Computed values

Q: What does r2SCAN give for a (111) slab of W<sub>4</sub>VGe<sub>2</sub>Si in I4/mcm, no. 140?
A: The work function is 4.50 eV.

Task: estimate the r2SCAN result for B<sub>9</sub>C<sub>2</sub>N<sub>9</sub> in Pm, no. 6.
Answer: formation energy -1.20 eV/atom

Q: What does r2SCAN+rVV10 give for BiSb<sub>3</sub>S<sub>6</sub> in P2<sub>1</sub>/m, no. 11?
A: The static permittivity that screens a point charge is 89.5.

Q: What does r2SCAN give for the zinc indium telluride Zn<sub>7</sub>In<sub>2</sub>Te<sub>9</sub> in R3m, no. 160?
A: The formation energy is -0.52 eV/atom.

Q: What does r2SCAN give for the (110) surface of VSeS in Imma?
A: The work function is 5.67 eV.

Q: What does r2SCAN give for the lithium beryllium gallium arsenide LiBeGaAs<sub>2</sub> in P-4m2, no. 115?
A: The static permittivity that screens a point charge is 12.9.

Q: What does r2SCAN give for Hf3Sn2N2 in R-3m?
A: The volume is 16.3 Å³/atom.

Task: estimate the r2SCAN result for La2BeGeO6 in R-3.
Answer: formation energy -2.96 eV/atom